formula, space group, case, functional, remark, binding energy of interstitial iodine to the vacancy excluding ZPE (positive for attraction) [eV], "zero-point-corrected vacancy binding energy E_bind of interstitial I (ZPE from r2SCAN, positive when binding is favorable) [eV]"
TiAlN₂ (titanium aluminum nitride), #141, "iodine trapped by the nitrogen vacancy, I adjacent to 3 Al, 3 Ti, 10 N", PBEsol on rescaled r2SCAN geometries, "not checked against measurements; the small cell strains the interstitial, raising its energy; the small cell strains the trapped impurity, raising its energy", 5.58, 5.58
Os-Al compound OsAl, #221, "iodine trapped by the osmium vacancy, I coordinated by 8 Al and 6 Os", RPBE on rescaled r2SCAN geometries, "not checked against measurements; the lowest interstitial has a host atom off its site, which may take a high barrier to reach; the small cell strains the interstitial, raising its energy", 6.95, 6.96
Ni-Al compound Ni₂Al₃, #164, "iodine trapped by the aluminum vacancy, most stable Al vacancy site, I with 5 Ni and 6 Al neighbors", RPBE on rescaled r2SCAN geometries, "not checked against measurements; the lowest interstitial has a host atom off its site, which may take a high barrier to reach; in the undisturbed crystal it would dissolve less, bind to vacancies much more strongly and perhaps move faster; includes the vacancy's move to another kind of site", 3.69, 3.68